First-principles data

At the r²SCAN level, Li5NaB2N4 (space group P2/c) shows a density of 1.92 g/cm³, an energy above competing phases of 14 meV/atom and a cohesive energy of 4.28 eV/atom.